Calculations on P63/mmc Cd(0001) on F-43m BAs(111)A, fit 3 with r2SCAN+rVV10 (remark: this method failed a lab check: work of separation) yield a work of interfacial separation of 1.41 J m-2. Calculations on the BN(0001) (P6$_{3}$/mmc)/RbNdSe$_{2}$(0001) (R$\bar{3}$m) interface with r2SCAN+rVV10 yield a work of interfacial separation of 0.176 J m-2, a minimum distance across the interface d$_{min}$ of 3.39 angstrom and an interfacial dipole energy of 0.0803 eV. With r2SCAN+rVV10, we obtain for the MgCl$_{2}$(0001) (P$\bar{3}$m1)/Ge$_{4}$As$_{2}$Te$_{7}$(0001) (R$\bar{3}$m) interface, lattice match 2 a work of interfacial separation of 0.180 J m-2, a minimum distance across the interface d$_{min}$ of 3.71 angstrom and an interfacial dipole energy of -0.0865 eV. Calculations on F-43m CuBr(110) on Pna21 CdP2(100) with r2SCAN+rVV10 yield a work of interfacial separation of 0.723 J m-2, a minimum distance across the interface d$_{min}$ of 2.17 angstrom and an interfacial dipole energy of 0.518 eV. Calculations on Re(0001)/rock salt-structured NbN(001) with r2SCAN+rVV10 yield a work of separation (WoS) of 3.09 J m-2, a metal–substrate work of adhesion W$_{a}$ (not exceeding 2σ_metal) of 3.09 J m-2, a contact angle θ of 92.0 deg and an equilibrium interfacial distance d$_{0}$ of 2.26 angstrom. With r2SCAN+rVV10, we obtain for the ZnS(110) (F$\bar{4}$3m)/TiO$_{2}$(110) (P4$_{2}$/mnm) interface, lattice match 2 a work of interfacial separation of 0.268 J m-2, a minimum distance across the interface d$_{min}$ of 2.11 angstrom and an interfacial dipole energy of 0.580 eV. Calculations on P-3m1 Er2O2Se(01-11) on P-3m1 Ho2O2Se(01-11) with r2SCAN+rVV10 yield a work of interfacial separation of 1.87 J m-2, a minimum distance across the interface d$_{min}$ of 2.24 angstrom and an interfacial dipole energy of 0.0333 eV. Calculations on the NiTe$_{2}$(0001) (P$\bar{3}$m1)/ZnS(110) (F$\bar{4}$3m) interface, lattice match 3 with r2SCAN+rVV10 (remark: this method failed a lab check: work of separation) yield a work of interfacial separation of 0.259 J m-2.